Simulation summary

According to PET-OMat-S (machine-learned potential), monoclinic Ga3AlAs2PSb (#6) has a formation enthalpy of -0.3 eV atom⁻¹.
According to r²SCAN+D3(BJ), a neutral missing tantalum atom (site 2 of 2) in 4Hb-tantalum diselenide (36-atom cell) has a near-Fermi-level density of states (DOS, window half-width ≈ 0.4 eV) of 0.503 states/eV per atom.
At the PBEsol level, a neutral Pt vacancy in Pt (Fm-3m) (27-atom cell) shows a near-Fermi-level density of states (DOS, window half-width ≈ 0.4 eV) of 1.445 states/eV per atom.
At the r²SCAN+rVV10 level, a neutral C vacancy (site 2 of 2) in graphite (C) (P63/mmc) (48-atom cell) (remark: doubtful) shows a net spin magnetization integrated over the cell of 2 μ_B.
At the PET-OMAD-S (machine-learned potential) level, monoclinic Pb5S2Se3 (#12) shows a formation enthalpy of -0.5 eV atom⁻¹.
According to PBE, a neutral missing oxygen atom (site 2 of 6) in monoclinic MgZn2O3 (#8) (36-atom cell, from the pure elements) has a formation enthalpy of 4.2 eV.
According to PBE+D3(BJ), an isolated sheet of monoclinic In3GaTe2Se2 (#8) (2 layers) has a mean nearest-neighbour (NN) spacing of 2.651 angstrom, a thickness between the outermost atoms of 14.24 angstrom and a mean interlayer spacing ⟨d⟩ of 8.575 angstrom.
According to PBEsol, a (001)-oriented surface of C54-titanium disilicide (8.5 Å film) has a mean nearest-neighbour (NN) spacing of 2.499 angstrom, a slab thickness between the outermost nuclei of 6.389 angstrom and a smallest interatomic separation of 2.474 angstrom.
According to LDA, an isolated sheet of rhombohedral MnGa2S4 (manganese thiogallate) (#160) (1 layer) has a net magnetization of 0.6 μB/atom.
According to PBE+D3(BJ), a sheet of In4TeSe2S (Pm) (2 layers) has a directional harmonic mean hole mass ⟨1/mh*⟩⁻¹ of 2.240 m0.
At the PET-OMat-S (machine-learned potential) level, InGa7Al2As10 (Pm) shows a formation enthalpy of -0.3 eV atom⁻¹.
According to PBE+D3(BJ), a sheet of MoSeTe (C2/m) (1 layer) has a mean nearest-neighbour (NN) spacing of 2.593 angstrom, a thickness between the outermost atoms of 3.683 angstrom, an a of 3.394 angstrom and a b of 5.859 angstrom.